Computed values

[r²SCAN-L] HgMg₂S₂Te in P3m1, No. 156 (remark: doubtful: it includes the strain energy of another functional's geometry): formation energy from the elements = -0.95 eV/atom
[PET-OMat-S (machine-learned potential)] MnCoGa in I4mm: formation energy from the elements = -0.17 eV/atom
[DFT-PBEsol] Ni₂PdIn₄ in R3̄m, No. 166: formation energy from the elements = -0.15 eV/atom
[BEEF-vdW] W₂VS₃Se₃ in Cm, No. 8 (remark: doubtful: it includes the strain energy of another functional's geometry): formation energy from the elements = -0.68 eV/atom
[DFT-HSE06] HfNiSi₂ in Pmn2₁, No. 31: formation energy from the elements = -0.60 eV/atom
[DFT-PBEsol] MoPt₅Cu₄ in P4/mmm, No. 123: formation energy from the elements = -0.19 eV/atom
[DFT-HSE06] Ti₃MoAl₂ in P3̄m1, No. 164 (remark: doubtful: it includes the strain energy of another functional's geometry): formation energy from the elements = -0.44 eV/atom
[BLYP] Cs₂RbInF₆ in Fm3̄m, No. 225: formation energy from the elements = -3.01 eV/atom
[RPA@r²SCAN] IrTeF in P3m1: formation energy from the elements = -0.58 eV/atom
[r²SCAN+rVV10] Sc₄MnPd₂Zn in R3̄m, No. 166: formation energy from the elements = -0.46 eV/atom
[BEEF-vdW] Ga₃AsSb₂ in Cm, No. 8: formation energy from the elements = 0.04 eV/atom
[DFT (LDA)] Bi₆S₂Te₇ in C2/m, No. 12 (remark: doubtful: it includes the strain energy of another functional's geometry): formation energy from the elements = -0.25 eV/atom